First-principles data

Q: What does r2SCAN give for boron nitride (space group P63mc, #186) (wurtzite structure, in shear on (10-10) along [-12-10], other stresses relaxed)?
A: The interatomic distance of the most elongated B-N neighbor pair at 17.5% applied shear strain is 1.673 Å, the interatomic distance of the most elongated B-N neighbor pair at 21% applied shear strain is 1.716 Å, the interatomic distance of the most elongated B-N neighbor pair at 22.8% applied shear strain is 1.754 Å and the interatomic distance of the most elongated B-N neighbor pair at 23.6% applied shear strain is 1.788 Å.